Compound & Symmetry & Theory & Calculated band gap [eV] \\
\hline
Al₃NAs₂ & No. 119 & HSEsol & 0.94 \\
ZnTaVO₆ & No. 1 & AM05 & 2.59 \\